Calculated properties

crystal	case	theory	remark	transition-state energy relative to the separately adsorbed products [eV]
the reaction Mo(PhEt)2* → Mo(cyclo[C(CHCH3)CHCHCHCHCH])(PhEt)* + H* on Mo(110) precovered with 4.6 CN per nm²	1.75 nm² cell, PhEt: ethylbenzene	RPBE//rev-vdW-DF2	-	0.19
reaction Ru(C6H6)(tmm)* → Ru(CH2C(CH)CH2)(C6H6)* + H* on Ru(0001) precovered with 12.6 O per nm²	1.59 nm² cell, tmm: trimethylenemethane	rev-vdW-DF2	this method missed its lab check on clean surfaces' barriers; the barrier may be too low, as DFT didn't follow the whole path	1.01